First-principles data

Formula, Symmetry, System, Functional, n at 589 nm including e–h interaction, measured
Ca2H3Br, P-3m1, -, HSE06+BSE, 2.411, -
GaSF, P3m1, P = 2 GPa, G0W0+BSE, 2.094, -
Al5Ga3N8, C222, -0.75% uniaxial strain along [100], HSE06+BSE, 2.375, -
LuHO₂, P2₁/m, -, HSE06+BSE, 1.967, -
LuBiH₂O₂S₂, Pm, -, HSE06+BSE, 2.854, -
K2Li2SeTe, P4mm, -, HSE06+BSE, 2.449, -
LiSnCl₃, P1, -, G0W0+BSE, 1.976, -
cubic GaN, -, +0.8% [110] uniaxial strain, HSE06+BSE, 2.566, "unstrained GaN (zinc blende, F-43m): refractive index = 2.3 (infrared)"